First-principles data

We ran HSE06 hybrid DFT on SnPtSe4 (space group C2/m) and found that its calculated band gap is 0.86 eV. We ran DFT (PBEsol) on Na2LaYTe3S (space group Pm) and found that its energy of formation is -1.43 eV/atom. We ran DFT (PBEsol) on the (100) facet of Ta2Si (space group I4/mcm) (film thickness 15.3 Å) and found that its density of states within about 0.2 eV of the Fermi level is 0.747 states/eV per atom. We ran HSE12s on Cr3C2 (space group Cmcm) (remark: doubtful: the run may have ended in a false, metastable or unconverged electronic or spin state) and found that its density of states within about 0.4 eV of the Fermi level is 0.461 states/eV per atom. We ran PET-MAD-S 1.6+D3(BJ) (machine-learned potential) on Ca2BiF (space group P2_1/c) and found that its bulk modulus is 42 GPa. We ran HSE06 hybrid DFT on the (110) surface of Y2RhPd (space group Fm-3m) (7.3 Å film) and found that its work function is 3.49 eV. When a neutral vanadium interstitial in V2CrGaO6 (space group R3) (cell size N_atoms = 40) is calculated with r²SCAN+rVV10, the net spin moment of the cell is 9 μB and the largest spin moment on one atom is 2.373 μB. We ran DFT-LDA on neutral interstitial O in AlB4N5 (space group I-4) (supercell size: 30 atoms, reference: pure elements) (remark: doubtful: it includes the strain energy of another functional's geometry) and found that its defect formation energy is 2.62 eV.